HfNb2WC3 in R3m by SOGGA11 → average volume per atom 12.6 Å^3/atom
lithium azide in R-3m by MACE-MPA-0 (machine-learned potential) → average volume per atom 12.2 Å^3/atom
Bi12HfO20 in I23 by PET-OMAD-S (machine-learned potential) → average volume per atom 15.9 Å^3/atom
Li4Co7O16 in P21 by r2SCAN+rVV10 → average volume per atom 9.4 Å^3/atom
Mg12Ag2AlGa in Cmmm by PET-OMat-S (machine-learned potential) → average volume per atom 21.0 Å^3/atom
C2H2Cl4 in P21/c, at 0.5 GPa by SevenNet-l3i5+D3(BJ) (machine-learned potential) → average volume per atom 16.9 Å^3/atom
Sc2AuIn3 in P3m1 by OFR2 → average volume per atom 21.9 Å^3/atom
InFeRh4Al2 in P4/mmm by N12 (remark: not the ground state) → average volume per atom 14.0 Å^3/atom